When the band of the Si-O stretch of OH bonded to Hf and Si (one mode per cell) at the reacting site after the step Hf-O-H* + ZnEt2 → Hf-O-ZnEt* + C2H6 (earlier: HfCl4 binds at O-H and loses Cl as HCl, then H2O replaces the grafted group's Cl with OH, releasing HCl (three times)) on Q³ α-cristobalite SiO₂(101) surface (4.9 SiOH nm⁻²) (1.6 nm² supercell) is calculated with rev-vdW-DF2 (remark: such values missed their lab check in r2SCAN+rVV10; the product may have lower forms), the harmonic wavenumber is 820 cm-1.